Relaxed structures from a DFT study of the gas-phase protolysis ScCl2F + HF → ScClF2 + HCl

They can include metastable forms and fragments. Learned potentials proposed many of the starting structures.

A free molecule (1 Cl, 2 F and 1 Sc atoms, singlet), relaxed in ωB97X-D3(BJ):
4
pbc="F F F"
Sc 0.09 0.035 0.022
Cl -1.982 -0.795 -0.526
F 0.455 1.826 -0.093
F 1.437 -1.066 0.597

The reactants' complex (2 Cl, 2 F, 1 H and 1 Sc atoms, singlet), relaxed in ωB97X-D3(BJ):
6
pbc="F F F"
Sc 0.293 -0.216 0.542
Cl -0.556 0.617 2.487
Cl -1.133 -1.395 -0.934
F 2.042 -0.709 0.555
F -0.04 1.187 -1.117
H -0.605 0.516 -1.534
